DFT results

When the reaction W-O + HF → W-F + H-O of one molecule with one W-O bond in a-WO₃ (at one 1.71 Å bond picked for a low transition state, with the attacked W bonded to 5 O, and the leaving O to 1 W, in the product) is calculated with r2SCAN+rVV10 (remark: a learned potential made the glass; other bonds change too; its cells are open ones, with large voids; the attacked bond doesn't fully break), the W–O distance (attacked atom to leaving atom) is 1.87 Å, the distance between the attacked W and the F of the molecule is 2.21 Å, the distance of the transferred hydrogen atom from the molecule's fluorine atom is 2.56 Å and the distance between the leaving O and the transferred H is 0.97 Å.